First-principles data

MgBe2Zn2S5 (space group R3m, #160), R3m ordered phase, 30% dissimilar pairs; r2SCAN; atomic volume 18.1 Å³/atom